DFT results

tetragonal P1 Sc4 Se3 in I4/mmm was studied in PBEsol, where its lowest zone-center optical phonon frequency (negative if imaginary) equals 90.90 1/cm.
ZnCN2 in R-3m was studied in PET-OMAD-S (machine-learned potential), where its lowest zone-center optical phonon frequency (negative if imaginary) equals 176.9 1/cm.
tetragonal Ag1 Hf1 Mg1 Y1 in P4mm was studied in PET-MAD-S 1.6 (machine-learned potential), where its lowest zone-center optical phonon frequency (negative if imaginary) equals 97.83 1/cm.
cubic Al1 Au1 Pt1 Sc1 in F-43m was studied in MACE-MPA-0 (machine-learned potential), where its lowest zone-center optical phonon frequency (negative if imaginary) equals 56.10 1/cm.
Within PET-MAD-S 1.6 (machine-learned potential), trigonal F6 Li1 Rb1 Zr1 in P312 is found to have a lowest zone-center optical phonon frequency (negative if imaginary) of 68.21 1/cm.
monoclinic Au1 Bi1 Pb1 Se3 in P2₁/m was studied in PET-OMat-S (machine-learned potential), where its lowest zone-center optical phonon frequency (negative if imaginary) equals 12.85 1/cm.
tetragonal Ni4 Ru5 in I4/mmm was studied in SevenNet-l3i5 (machine-learned potential), where its lowest zone-center optical phonon frequency (negative if imaginary) equals 100.7 1/cm.
Within PBEsol, Ti2CoNiGe2 in Pmc21 is found to have a lowest zone-center optical phonon frequency (negative if imaginary) of 100.7 1/cm.
Y2Ni3TlGe4 in P-4m2 was studied in MACE-MPA-0 (machine-learned potential), where its lowest zone-center optical phonon frequency (negative if imaginary) equals 14.57 1/cm.
tetragonal Mg3 Ti4 in I4/mmm was studied in EAM (force field), where its lowest zone-center optical phonon frequency (negative if imaginary) equals 61.83 1/cm.
Within Stillinger-Weber (force field), monoclinic ordered Cd₀.₁₂₅Hg₀.₁₂₅Zn₀.₇₅Te in Cm is found to have a lowest zone-center optical phonon frequency (negative if imaginary) of 33.54 1/cm.
Within BLYP, CsKZn2Bi2 in P-3m1 is found to have a lowest zone-center optical phonon frequency (negative if imaginary) of 23.33 1/cm.
Ba3Sc2ZrO9 in P-3m1 was studied in MACE-MPA-0 (machine-learned potential), where its lowest zone-center optical phonon frequency (negative if imaginary) equals 76.35 1/cm.
Within SevenNet-0+D3(BJ) (machine-learned potential), rhombohedral Ba1 Cl1 Pb1 in R-3m is found to have a lowest zone-center optical phonon frequency (negative if imaginary) of 43.83 1/cm.
tetragonal Mo2 Pt2 W1 in I4mm was studied in EAM (force field) (remark: doubtful: it relaxed to a cell whose proportions differ from the given one's by over 8%), where its lowest zone-center optical phonon frequency (negative if imaginary) equals 86.64 1/cm.
Within HSE06, tetragonal Ag3 Ti2 in I4/mmm is found to have a lowest zone-center optical phonon frequency (negative if imaginary) of 96.34 1/cm.
orthorhombic Cu3 Ru1 Ti2 in Cmmm was studied in PBEsol, where its lowest zone-center optical phonon frequency (negative if imaginary) equals 141.9 1/cm.
RbRhS2 in R3m was studied in BEEF-vdW, where its lowest zone-center optical phonon frequency (negative if imaginary) equals 76.39 1/cm.
Within PBEsol, hexagonal B1 C1 Li1 in P6₃/mmc is found to have a lowest zone-center optical phonon frequency (negative if imaginary) of 178.6 1/cm, a mean high-frequency relative permittivity of 12.09 and a static refractive index n(0) averaged over directions of 3.477.
rhombohedral Co9 Cu1 Nb1 W1 in R3m was studied in SevenNet-0 (machine-learned potential), where its lowest zone-center optical phonon frequency (negative if imaginary) equals 78.81 1/cm.
Within PBEsol, hexagonal B4 Mg1 Sn1 in P6/mmm is found to have a lowest zone-center optical phonon frequency (negative if imaginary) of -34.60 1/cm.
cubic N1 Ni8 in Fm-3m was studied in PBEsol, where its lowest zone-center optical phonon frequency (negative if imaginary) equals 111.5 1/cm.
orthorhombic Fe5 Pd4 Pt1 in Cmmm was studied in EAM (force field), where its lowest zone-center optical phonon frequency (negative if imaginary) equals 82.12 1/cm.
wurtzite MgSe in P63mc was studied in PBEsol, where its lowest zone-center optical phonon frequency (negative if imaginary) equals 53.79 1/cm, its mean high-frequency relative permittivity equals 4.725, its static refractive index n(0) averaged over directions equals 2.174 and its refractive index difference ne − no equals 0.031. Measurements on MgSe (rock salt, Fm-3m) find a refractive index of 2.44 (at 589 nm). Measurements on MgSe (rock-salt, Fm-3m) find an electronic permittivity of 5.95.
Within PBEsol, tetragonal P1 Rh1 Y1 in I4₁md is found to have a lowest zone-center optical phonon frequency (negative if imaginary) of 111.9 1/cm.
Within PET-OMat-S (machine-learned potential), monoclinic I4 In2 Sn1 in C2/m is found to have a lowest zone-center optical phonon frequency (negative if imaginary) of 26.08 1/cm.
Within PBEsol, cubic Ba3 O1 Sc1 in Pm-3m is found to have a lowest zone-center optical phonon frequency (negative if imaginary) of 58.29 1/cm.
monoclinic In3 S2 Te2 in C2/m was studied in MACE-MPA-0 (machine-learned potential), where its lowest zone-center optical phonon frequency (negative if imaginary) equals 36.30 1/cm.
monoclinic N2 Pb1 Si1 Zr4 in P2/m was studied in PBEsol, where its lowest zone-center optical phonon frequency (negative if imaginary) equals -57.33 1/cm.
tetragonal Ni5 Pd1 in P4/mmm was studied in EAM (force field), where its lowest zone-center optical phonon frequency (negative if imaginary) equals 89.49 1/cm.
tetragonal Os4 Pd5 in I4/mmm was studied in PBEsol, where its lowest zone-center optical phonon frequency (negative if imaginary) equals 88.46 1/cm.
tetragonal Ca1 Ge1 Pt2 Zn1 in P4/nmm was studied in HSE06, where its lowest zone-center optical phonon frequency (negative if imaginary) equals 50.48 1/cm.